DFT results

Sr₄BiAs₂ (space group I4̄2d)
functional: HSE06
theoretical energy band gap: 0.0 eV

Ba₃Er₂Cu₂PtO₁₀ (space group C2/m)
functional: r2SCAN shifted to the HSE06 gap
long-wavelength limit of the optical refractive index n∞: 2.06
optical dielectric constant: 4.24
refractive index at 589 nm: 2.11
Δn (long-wavelength limit): 0.119
birefringence (λ = 589 nm): 0.146
V-number: 27

CrRhGa2 (space group Fm-3m)
functional: r²SCAN
volume-specific absorption cross-section σ_abs/V of a small sphere in H₂O (400–700 nm): 15 μm²/μm³
volume-specific absorption cross-section σ_abs/V of a small sphere in H₂O (700–1350 nm): 6.8 μm²/μm³

Y₄SbTe₃ (space group Cmmm)
functional: r2SCAN+rVV10
remark: metallic, and in good metals electrons carry most of the heat
bulk-to-shear modulus ratio: 2.06
longitudinal sound velocity: 4.22 km/s
shear-wave speed cs: 2.29 km/s
average sound velocity: 2.56 km/s
Debye temperature: 247 K
minimum lattice thermal conductivity: 0.52 W/(m·K)

Sr₂Ca₆Ni (space group Fm3̄m)
functional: r²SCAN
μ_Sr: 0.09 μ_B
μ_Ni: 0.13 μ_B

BiScS₃ (space group R3c)
functional: r²SCAN
r2SCAN Eg w/o SOC: 1.89 eV

Ca₅Ag₄ (space group C2/m)
functional: r²SCAN
nearest-neighbour Ag–Ag distance: 2.82 Å
shortest Ca–Ag bond length: 3.05 Å

RbNa₂InBr₄ (space group P2/m)
functional: r2SCAN+rVV10 shifted to the HSE06 gap
long-wavelength limit of the optical refractive index n∞: 1.86
optical dielectric constant: 3.47
refractive index at 589 nm: 1.93
Δn (long-wavelength limit): 0.041
birefringence (λ = 589 nm): 0.044
V-number: 17

Mg₁₈In₁₁ (space group Cm)
functional: r²SCAN
volume: 23 Å³/atom

LaPdAl₃ (space group I4̄m2)
functional: r²SCAN
Drude plasma energy ħΩ_p: 4.61 eV
RMS Fermi velocity: 6.15 ×10⁵ m/s
ρ0 × λ: 15.1 ×10⁻¹⁶ Ω m²
lowest Drude plasma frequency: 4.51 eV
ħω_p (max): 4.79 eV
product of resistivity and electron mean free path along the most favourable axis: 13.1 ×10⁻¹⁶ Ω m²

TiNb₃B₄ (space group Pmm2)
functional: r²SCAN
shear modulus μ: 206 GPa
Young's modulus E: 488 GPa
transverse contraction ratio: 0.19
crystallographic density Dx: 6.85 g/cc
modulus of hydrostatic compression: 259 GPa
universal anisotropy: 0.08

Y₂Ni₂Cu (space group Immm)
functional: r²SCAN
spectral extent of optical hyperbolicity: 0.00 eV
average interband ε₂ between 800 and 2500 nm: 38